PBEsol predicts that AlGaHf2Hg2Ti2 (Pmm2) has a V/N of 17.8 Å^3/atom. PBEsol gives Au6MgTa (P4/mmm) ((100) plane strained biaxially by -1.2%) a V/N of 17.1 Å^3/atom.